First-principles data

formula & symmetry & system & method & remark & result \\
\hline
ZrPd$_{2}$Sb & P6$_{3}$/mmc & Si$_{\mathrm{Sb}}$ defect, 1 in 8 & r2SCAN+D3(BJ)-ATM & - & density of states within about 0.4 eV of the Fermi level 0.495 states/eV per atom \\
SrRhPF & P4/nmm & - & vdW-DF3-opt1 & - & density of states within about 0.4 eV of the Fermi level 0.453 states/eV per atom \\
SnGe$_{7}$ & Imm2 & Si$_{\mathrm{Ge}}$ defect (site 7 of 7), 1 in 28 & DFT (LDA) & - & density of states within about 0.4 eV of the Fermi level 0.090 states/eV per atom \\
ScZr$_{3}$S & Pm-3m & - & SCAN & - & density of states within about 0.4 eV of the Fermi level 0.857 states/eV per atom \\
HfTa5C6 & P4/mmm & neutral Ta vacancy (site 1 of 3), 48-atom cell & BEEF-vdW & - & density of states within about 0.4 eV of the Fermi level 0.281 states/eV per atom \\
Ca$_{4}$MgGa$_{3}$ & P4/mmm & Hg$_{\mathrm{Ga}}$ defect (site 1 of 3), 1 in 12 & DFT-PBEsol & - & density of states within about 0.4 eV of the Fermi level 0.491 states/eV per atom \\
Pt$_{2}$Ni$_{3}$CuAl$_{6}$ & Cm & Co$_{\mathrm{Pt}}$ defect (next to 8 Al, 1 Cu, 4 Ni and 1 Pt), 1 in 6 & DFT-r2SCAN & - & density of states within about 0.4 eV of the Fermi level 0.339 states/eV per atom \\
Ag2In & P-6m2 & neutral In vacancy (site 3 of 3), 48-atom cell & DFT (LDA) & doubtful & density of states within about 0.4 eV of the Fermi level 0.252 states/eV per atom \\
Pd$_{8}$In$_{2}$Bi & Cmmm & Cd$_{\mathrm{In}}$ defect, 1 in 6 & DFT-PBEsol & - & density of states within about 0.4 eV of the Fermi level 0.525 states/eV per atom \\
LaPdGa$_{2}$Al$_{4}$ & P4/mmm & - & DFT-HSE06 & - & density of states within about 0.4 eV of the Fermi level 0.178 states/eV per atom \\
Mg$_{2}$NiAg & P4/mmm & Ag$_{\mathrm{Ni}}$[0] defect, 32-atom cell & MS1 & - & density of states within about 0.4 eV of the Fermi level 0.404 states/eV per atom \\
Hf$_{5}$ZrO$_{2}$ & C2 & - & DFT-r2SCAN & - & density of states within about 0.4 eV of the Fermi level 0.411 states/eV per atom; energy of mixing from Zr3O and Hf3O in the R-3c structure 1.265 meV/atom \\
SrMgRh2Ge2 & P4mm & Sn substituting for Ge (site 1 of 2), 1 in 8 & r2SCAN+SOC & - & density of states within about 0.4 eV of the Fermi level 0.383 states/eV per atom \\
VW$_{2}$GeSi$_{5}$ & I4mm & - & HISS & - & density of states within about 0.4 eV of the Fermi level 0.185 states/eV per atom \\
Mo$_{2}$RuAl$_{5}$ & P4/mmm & Fe$_{\mathrm{Ru}}$ defect, 1 in 4 & optB88-vdW & - & density of states within about 0.4 eV of the Fermi level 0.664 states/eV per atom; spin polarisation near the Fermi level -0.77 %; largest spin moment on one atom 1.936 μB \\
CaMgZn$_{2}$Al$_{2}$ & P-3m1 & Va$_{\mathrm{Zn}}$[0] defect, 36-atom cell & r2SCAN+D3(BJ)-ATM & - & density of states within about 0.4 eV of the Fermi level 0.362 states/eV per atom \\